Be2ClF7 (Ama2) / BSE on r2SCAN / X-ray linear dichroism (XLD) at the chlorine K edge: 2.09 Mb / energy of the first Cl K-edge peak below the conduction band minimum (BSE): 7.1 eV